DFT results

Compound & Space group & Case & Functional & Remark & Result & lab value \\
\hline
TaNbO5 & P2/m & +1.5% biaxial strain in the (001) plane & GGA-PBE & - & hole effective mass (harmonic mean over directions) 2.034 m_e & - \\
YAl₃O₆ & No. 12 & - & GGA-PBE & doubtful & hole effective mass (harmonic mean over directions) 1.803 m_e & - \\
anatase-type SnO₂ & - & +2.4% (001) biaxial strain & PBE+D3 & - & hole effective mass (harmonic mean over directions) 2.635 m_e & - \\
SnWO₅ & No. 9 & under an applied pressure of 4 GPa & r²SCAN & doubtful & hole effective mass (harmonic mean over directions) 7.194 m_e & - \\
calcite-type GaBO₃ & No. 167 & +3% (0001) biaxial strain & r²SCAN & doubtful & hole effective mass (harmonic mean over directions) 1.478 m_e & - \\
Tl₂ClBr & No. 123 & - & GGA-PBEsol & doubtful & hole effective mass (harmonic mean over directions) 0.422 m_e & - \\
NaCuMgTe₂ & No. 115 & - & PBE+D3(BJ)+SOC & - & hole effective mass (harmonic mean over directions) 0.301 m_e & - \\
GaAlN₂ & No. 26 & -3% axial strain in the [010] direction & GGA-PBE & - & hole effective mass (harmonic mean over directions) 0.642 m_e; strain-induced change in total energy 9.382 meV atom⁻¹; uniaxial stress (+ tensile, − compressive) -8.779 GPa & - \\
ZnSiN₂ & No. 156 & - & PBE+D3(BJ) & - & hole effective mass (harmonic mean over directions) 0.633 m_e; Hill-averaged shear modulus GH 93.80 GPa; Young's modulus (Voigt–Reuss–Hill average) 239.8 GPa; second-order elastic constant C11 313.5 GPa; second-order elastic constant C12 121.1 GPa & - \\
InGaAlN₃ & No. 44 & - & PBEsol+D3(BJ) & - & hole effective mass (harmonic mean over directions) 0.376 m_e & - \\
Zr3Ti2O10 & C2/m & - & SCAN & - & hole effective mass (harmonic mean over directions) 0.966 m_e & - \\
TiO₂ & No. 154 & +1.6% axial strain in the [1-100] direction & PBEsol+U & doubtful & hole effective mass (harmonic mean over directions) 1.745 m_e & unstrained TiO2 (anatase, I41/amd): hole mass 0.8 m_e (298 K) \\
Sc₂In₂GaN₅ & No. 8 & +3% shear deformation between [100] and [010] & GGA-PBEsol & - & hole effective mass (harmonic mean over directions) 0.479 m_e; strain-induced change in total energy 2.165 meV atom⁻¹; tangential stress 1.985 GPa & - \\
tetragonal AgInS₂ & - & - & r²SCAN+rVV10 & - & hole effective mass (harmonic mean over directions) 0.342 m_e & - \\
Ca2TiPbO6 & Fm-3m & - & GGA-PBEsol & doubtful & hole effective mass (harmonic mean over directions) 1.134 m_e & - \\
Li₂TaNbO₆ & No. 5 & -1% axial strain in the [001] direction & GGA-PBEsol & doubtful & hole effective mass (harmonic mean over directions) 1.401 m_e & - \\